DFT results

hybrid DFT (HSE06) predicts that interstitial nickel (Ni_i) diffusion in zinc-blende BN (q = +2, unpaired electrons: 2) (remark: In earlier runs, with structures that HSE06 relaxed itself, its barrier was 1.55 eV, so r2SCAN's may not suit this or the later methods; this method missed its lab check) has a migration energy for three-dimensional diffusion of 1.39 eV.
r2SCAN with HSE06 band edges gives interstitial H in 24R-SiC in R3m (in the growth that favours it most) an energy of formation for net charge +1 with the electron chemical potential at the VBM of 1.27 eV, an energy of formation for net charge 0 with the electron chemical potential at the VBM of 3.74 eV and an energy of formation for net charge -1 with the electron chemical potential at the VBM of 5.02 eV.
hybrid DFT (HSE06) predicts that the (20-1) surface of Ag2Al2TeSe3 in C2 (ending in Se over Al, from the bulk band edges) has an E_vac − E_VBM of 6.22 eV.
DFT (r2SCAN) predicts that the (100) surface of CaTaRh2 in P4/mmm (ending in half a plane of Rh over CaTa) has a γ_surf of 1.74 J m⁻².